Computed values

Si(100)-(2×1), with one F on each dimer atom, etch step F2(g) → F (on a further Si and a further Si) + F (on its neighbour Si), with the surface's Si-Si parted (the first reaction of F2 near the Ge-Si dimer bond of (*Si)2(*SiF)GeF; Ge in place of the reacting Si atom), 1.18 nm² cell | transition-state theory on RPBE//r2SCAN+rVV10 (remark: r2SCAN+rVV10 missed its lab check on barriers; another bond may react more easily) | log10(rate/s⁻¹) per free site, from the gas at 1 Torr and 25 °C -3.6 | log10(rate/s⁻¹) per free site, from the gas at 1 Torr and 250 °C -0.8 | log10(rate/s⁻¹) per free site, from the gas at 1 Torr and 600 °C 0.8
amorphous SiO₂ with a surface F coverage of 4.1 nm⁻², etch step (*O)2SiF2 + CF3(g) → (*O)SiF2(CF3) + *O• (CF3• breaking the Si-O back bond, from the Si side), at a site with one Si that starts bonded to F at 1.56, F at 1.58, O at 1.60 and O at 1.61 Å, whose 1.61 Å bond breaks, 1.45 nm² cell | transition-state theory on HSE06-D3(BJ)//r2SCAN+rVV10 with a ωB97M-V cluster correction (remark: r2SCAN+rVV10 missed its lab check on barriers; a lower path may exist; one patch of a glass that a learned potential made; one site of one small amorphous model; semilocal DFT tends to lower or remove radicals' barriers; the surface is metastable, as it has a lower form) | log10(r/s⁻¹) for barrier crossing per vacant site from the gas at 1 Torr and 25 °C -43.6 | log10(r/s⁻¹) for barrier crossing per vacant site from the gas at 1 Torr and 250 °C -24.2 | log10(r/s⁻¹) for barrier crossing per vacant site from the gas at 1 Torr and 600 °C -13.6 | log₁₀ of the surface reaction rate constant k (s⁻¹) from the adsorbed state at 25 °C -34.0